Crystal & Method & Remark & Result \\
\hline
CdCr in contact with amorphous Al2O3 & DFT (r2SCAN) & a learned potential made the glass; this method failed a lab check: effective work function on HfO₂ & EWF 3.930 eV \\
crystalline Hf3TaC4 on amorphous HfO2 & DFT (r2SCAN) & a learned potential made the glass; this method failed its lab check & EWF 4.097 eV \\
largely disordered Zr3Ir in contact with amorphous ZrO2, with 4.5 interfacial O atoms per nm² & DFT (r2SCAN) & a learned potential made the glass; this method failed its lab check & EWF 3.581 eV \\
crystalline Hf3Sc on amorphous Al2O3 & DFT (r2SCAN) & a learned potential made the glass; this method failed its lab check & EWF 3.500 eV \\
Cd3Y on amorphous Al2O3 & DFT (r2SCAN) & a learned potential made the glass; this method failed a lab check: effective work function on HfO₂ & EWF 3.674 eV \\
Co3Ni in contact with amorphous HfSiO4 & DFT (r2SCAN) & a learned potential made the glass; this method failed a lab check: effective work function on HfO₂ & EWF 4.562 eV \\
crystalline HfZrN2 in contact with amorphous ZrO2, with 2 interfacial O atoms per nm² & DFT (r2SCAN) & a learned potential made the glass; this method failed its lab check & EWF 3.541 eV \\
crystalline Ta3Al in contact with amorphous Al2O3 & DFT (r2SCAN) & a learned potential made the glass; this method failed its lab check & EWF 3.969 eV \\
crystalline Ta3Re on amorphous Al2O3 & DFT (r2SCAN) & a learned potential made the glass; this method failed its lab check & EWF 3.810 eV \\
Co3Hf in contact with amorphous HfSiO4 & DFT (r2SCAN) & a learned potential made the glass; this method failed a lab check: effective work function on HfO₂ & EWF 4.167 eV \\
BaSn on amorphous ZrO2 & DFT (r2SCAN) & a learned potential made the glass; this method failed a lab check: effective work function on HfO₂ & EWF 3.604 eV \\
HfPt in contact with amorphous HfO2 & DFT (r2SCAN) & a learned potential made the glass; this method failed a lab check: effective work function on HfO₂ & EWF 3.587 eV \\
Y3Tl in contact with amorphous SiO2 & DFT (r2SCAN) & a learned potential made the glass & EWF 3.260 eV; vacuum WF of the gate electrode with the dielectric removed 2.968 eV \\
crystalline Pd3Ir in contact with amorphous HfSiO4 & DFT (r2SCAN) & a learned potential made the glass; this method failed its lab check & EWF 5.302 eV \\
crystalline Zr3WC4 on amorphous Al2O3 & DFT (r2SCAN) & a learned potential made the glass; this method failed its lab check & EWF 3.789 eV \\
Ta3Ni on amorphous SiO2 & DFT (r2SCAN) & a learned potential made the glass & EWF 4.118 eV; vacuum WF of the gate electrode with the dielectric removed 4.079 eV \\
crystalline Mo3WN4 on amorphous ZrO2 with 7 O/nm² between them & DFT (r2SCAN) & a learned potential made the glass; this method failed its lab check & EWF 5.214 eV \\
RuW in contact with amorphous ZrO2 & DFT (r2SCAN) & a learned potential made the glass; this method failed a lab check: effective work function on HfO₂ & EWF 4.186 eV \\
crystalline NbZrN2 in contact with amorphous Al2O3 & DFT (r2SCAN) & a learned potential made the glass; this method failed its lab check & EWF 3.213 eV \\
crystalline Zr3Hf in contact with amorphous HfO2, with 2 interfacial O atoms per nm² & DFT (r2SCAN) & a learned potential made the glass; this method failed its lab check & EWF 3.433 eV \\
Sr3Hf on amorphous ZrO2 & DFT (r2SCAN) & a learned potential made the glass; this method failed a lab check: effective work function on HfO₂ & EWF 3.551 eV \\
largely disordered CaPt on amorphous Al2O3 with 2 O/nm² between them & DFT (r2SCAN) & a learned potential made the glass; this method failed its lab check & EWF 3.397 eV \\
Re3Pd on amorphous Al2O3 & DFT (r2SCAN) & a learned potential made the glass; this method failed a lab check: effective work function on HfO₂ & EWF 4.296 eV \\
PdSi in contact with amorphous Al2O3 & DFT (r2SCAN) & a learned potential made the glass; this method failed a lab check: effective work function on HfO₂ & EWF 4.253 eV \\